Calculated properties

Q: What does r²SCAN give for Ba₂PtPdPb₄ (No. 38) (on the lattice of Ba2PtPdSn4)?
A: The mean nearest-neighbour distance is 2.970 angstrom and the ⟨d⟩ from the Pb site to its 8 NNs is 3.157 angstrom.

Task: estimate the HSEsol result for GaBN₂ (No. 156).
Answer: electron effective mass m* 0.39 m0